Calculated properties

| Crystal | Symmetry | Case | experimental value | Functional | Result |
|---|---|---|---|---|---|
| yttrium oxide fluoride | R-3m | (0001) surface plane | - | r²SCAN+rVV10 | semilocal ionization energy 6.90 eV; EA (semi-local DFT) 1.56 eV |
| La-Bi compound La3Bi | Pm-3m | (1 1 0) surface plane | - | GGA-PBE | WF 2.73 eV |
| H\|Si2\|H at +0.5% strain with 8×10¹² electrons per cm² | - | - | - | Our DFT code (LDA, rigid bands) | Stark shift of the band gap -5 meV; applied gate voltage 1.36 V; capacitive effective thickness 1.72 nm |
| TlCuI2 (thallium copper iodide) | I-4m2 | - | - | HSE06+D3 | calculated electronic band gap 2.30 eV |
| NaPt3O4 (sodium platinum oxide) | Pm-3n | - | - | r²SCAN+rVV10 | theoretical density 12.17 g/cc; energy relative to competing phases -29 meV atom⁻¹; cohesive energy 4.80 eV/atom; electronic density of states at the Fermi level N(EF) 0.13 per eV per atom |
| NiScThN3 (nickel scandium thorium nitride) | Imm2 | - | - | r²SCAN+rVV10 | E_f -1.39 eV/atom |
| Ba2ZnUO6 | Fm-3m | - | - | r²SCAN | mean atomic volume 14.8 Å3/atom |
| threefold vacancy beside Al in polar HfO2 at Δμ(O) = −4 eV | - | - | - | VASP (HSE06 single points, Freysoldt) | energy depth of the first captured electron 1.74 eV; E_rel (first electron) 1.19 eV; binding energy (BE) 1.28 eV |
| AuGa2 (C1) with Ga richness of 0.8 | - | - | - | VASP (PBEsol) | A_{100}/A_total 0.388 %; spread of the work function Φ 72 meV; average surface stress σs 1.41 N/m |
| aluminium nitride | Aem2 | - | AlN (P63mc): formation enthalpy -76.1 kcal/mol (298 K, dissociation pressure) | r²SCAN | E_f -1.48 eV/atom |
| BeZnGa6As8 (beryllium zinc gallium arsenide) | F-43m | (1 1 0) surface plane, another cut | - | r²SCAN | surface energy 0.78 J/m2 |
| YRh2B2C | I4/mmm | H_i defect | - | r²SCAN | H binding energy (one added atom) -0.42 eV; relaxation volume Ω_rel of an interstitial hydrogen atom 2.3 Å³; net spin moment change of the simulation cell after inserting one hydrogen atom 0.00 μB |
| cobalt sulfoantimonide | P21/c | (1 0 0) surface plane, no spin | - | r²SCAN+rVV10 | surface energy 0.85 J/m2 |
| Tl2Si4O9 | P-3 | - | - | r²SCAN | calculated electronic band gap 3.55 eV |
| spinel cadmium cobaltite | - | - | - | HSE | calculated minimum direct band gap 3.87 eV |
| TlBiO2Cl2 | Pmma | - | - | optB86b-vdW | theoretical density 8.04 g/cc; energy relative to competing phases 89 meV atom⁻¹ |